Simulation summary

Compound, Case, Functional, Remark, Result
the gas-phase dissociation SeMePh → SePh + CH3, -, PBE0-D3(BJ)//ωB97X-D3(BJ), not checked against measurements, D_0 2.47 eV
low-cristobalite SiO2(101) (single-silanol coverage: 4.9 nm⁻²), "band of the umbrella of CH3 bonded to Si (3 modes per cell) at the reacting site before the step O-SiMe3* + ZrCl4 → O-ZrCl3* + SiMe3Cl (earlier: SiMe3(NMe2) binds at O-H and loses NMe2 as HNMe2), supercell cross-section 1.6 nm²", rev-vdW-DF2, such values missed their lab check in r2SCAN+rVV10, intensity-weighted mean harmonic frequency 1243 cm⁻¹
Cl diffusion along the Σ13 (431)[-111] symmetric tilt grain boundary in fcc Cu, -, PBEsol, the same calculation in r2SCAN missed its lab check, "activation enthalpy of diffusion in the [-111] direction, including any defect formation enthalpy 1.37 eV; activation enthalpy of diffusion in the [2-57] direction, including any defect formation enthalpy 1.37 eV"
bare amorphous Al2O3, "one impact of a neutral 35 eV Ar atom, incident along the normal, aimed at a point 0.1 Å from the middle of the widest gap between the top atoms, on a line that passes 0.60 Å from O 1.6 Å below the top and 1.78 Å from Al 1.7 Å below the top, slab at 0 K", r2SCAN, "not checked against measurements; one trajectory, not a mean; a learned potential made the glass", "total-energy difference, final state (relaxed slab, departed species at rest) minus initial state (undisturbed slab, free projectile) 2.17 eV"
antiparallel bilayer of CdI2-type ZnBr2 on SnSe2 with AbC AcB stacking, "stacking notation starts at the bottom, capitals mark anions, common in-plane lattice imposed on the layers", optB86b-vdW, not checked against measurements; sensitive to the choice of valence shells, interlayer spacing d (between the facing atomic planes) 3.182 Å
otherwise hydrogen-terminated Si(110) surface, "reaction SiH3Cl(g) → SiH3* + Cl* (dissociative adsorption) at two top atoms that face each other across a trough (bare Si and bare Si), periodic surface cell, 1.25 nm²", HSE06-D3(BJ)//r2SCAN+rVV10, r2SCAN+rVV10 missed its lab check on barriers, "surface reaction barrier from the adsorbed reactant, E_act 0.47 eV; TS energy vs. separated reactants 0.09 eV; Ea,rev 2.62 eV; overall energy barrier (largest rise from any state to a later one) 0.47 eV"
amorphous indium-zinc oxide (1:5 In:Zn), "Zn atom (bonded to 3 O; to 4 O without the defect; 1.84 Å from the defect) at an O vacancy (charge 0; the missing O was bonded to 4 Zn; nearest metals Zn at 1.6 Å, Zn at 1.7 Å, Zn at 1.8 Å, Zn at 2.5 Å and In at 3.0 Å)", r2SCAN, "such values missed their lab check; a learned potential made the glass; it may ionize in a larger cell; the sign means little, as η is near 1", ⁶⁷Zn quadrupole coupling constant (C_Q) -19.1 MHz; EFG asymmetry parameter η 0.93
reactant complex of the gas-phase abstraction Mo((CH3)3CN)2(N(CH3)2)2 + H → Mo((CH3)3CN)2(CH3NCH2)(N(CH3)2) + H2, 2S+1 = 2, ωB97X-D3(BJ), -, entropy change from the isolated reactants at 298 K and 1 bar -77.7 J/(mol K); overall charge on the first reactant's atoms by Hirshfeld (stockholder) partitioning -0.03 e; summed atomic spin populations Σρ_spin of the reactant 1 fragment 0.08